First-principles data

When GaScAu2Se4 (P-3m1) is calculated with PBE, the cell volume per atom is 25.8 Å³/atom.